DFT results

According to transition-state theory on r2SCAN+rVV10 (no better than guessing on published processes), the initial uptake of Mo(CO)6 after the inhibitor isopropanol (100 Pa; a layer with a one-molecule gap in each cell wherever it stays) on adsorbate-free W(110) against non-crystalline Si3N4 with 4.3 NH2 and 4.3 NH per square nanometre (precursor partial pressure 10 Pa) (remark: this method missed its lab check on sticking probabilities; first steps on ideal surfaces, not a film's selectivity; one patch of a glass that a learned potential made; the slab has a lower form; this approach missed its lab check on selectivity; uptake on Si3N4 is rough; uptake on W(110) is rough) has a log10[uptake rate on W(110) / uptake rate on Si3N4] at 150 °C of 2.1, a log10[uptake rate on W(110) / uptake rate on Si3N4] at 250 °C of 1.3 and a log10[uptake rate on W(110) / uptake rate on Si3N4] at 350 °C of 0.8.